{"formula": "Cr2WHfN4", "sg": "P3m1", "xc": "PW91", "remark": "doubtful: it includes the strain energy of another functional's geometry", "ΔE_f [eV atom⁻¹]": -0.82}
{"formula": "Lu2CoSi4O12", "sg": "C2/m", "xc": "PBE+U", "ΔE_f [eV atom⁻¹]": -3.32}
{"formula": "HfWCSi", "sg": "R3m", "xc": "SevenNet-l3i5 (machine-learned potential)", "ΔE_f [eV atom⁻¹]": -0.46}
{"formula": "IrAl3", "sg": "Pmm2", "xc": "PBE", "ΔE_f [eV atom⁻¹]": -0.43}
{"formula": "CuScCl4", "sg": "P2/m", "xc": "PBE+D3(BJ)", "ΔE_f [eV atom⁻¹]": -1.59}
{"formula": "SnTiO2Se", "sg": "Pmm2", "xc": "PBE", "ΔE_f [eV atom⁻¹]": -1.63}
{"formula": "ZrNb5CN5", "sg": "P3m1", "xc": "PBE", "remark": "doubtful: it includes the strain energy of another functional's geometry", "ΔE_f [eV atom⁻¹]": -1.27}
{"formula": "Ta2W2MoN5", "sg": "P3m1", "xc": "PBEsol", "ΔE_f [eV atom⁻¹]": -0.75}
{"formula": "Al4P2AsSb", "sg": "P-42m", "xc": "PBE", "ΔE_f [eV atom⁻¹]": -0.42}
{"formula": "Fe2AlB2", "sg": "Cmmm", "xc": "PBEsol", "ΔE_f [eV atom⁻¹]": -0.44}
{"formula": "Y3NiB5C2", "sg": "Cmcm", "xc": "PBE", "ΔE_f [eV atom⁻¹]": -0.30}
{"formula": "GeSi9C4", "sg": "Cm", "xc": "PET-MAD-S 1.6 (machine-learned potential)", "ΔE_f [eV atom⁻¹]": 0.18}